Compound; Case; Method; Remark; Result
HF-induced splitting of Ga(OH)₂(H₂O)-OGa(OH)₂(H₂O) (Ga₂O₃ model cluster) at its Ga–O bond under aqueous conditions; explicit solvation by 3 further H2O, 1 mol dm⁻³ etchant, mechanism in which the metal first coordinates the new ligand; ωB97M-V/C-PCM//B3LYP-D4; "this method missed its lab check; the change with temperature is unreliable; the metal has fewer neighbors than in many solids, so may react far more easily than its film; the metal may hold too few waters; ωB97M-V's barriers on metals are below measured ones; forms with a further bridge, which can be much lower, were left out"; log₁₀(k_TST/s⁻¹) per bond (80 °C, [etchant] = 1 M) 7.4
Al(dmap)Cl2 adsorbed on Al-terminated θ-CuAl2(001); dmap: 1-dimethylamino-2-propoxide; optB88-vdW//rev-vdW-DF2; the same calculation in rev-vdW-DF2 missed its lab check; "adsorption energy E_ads (negative = bound) -1.97 eV; formation energy (against Al(s), CH4(g), H2O(g), NH3(g), HCl(g) and H2(g)) -1.84 eV"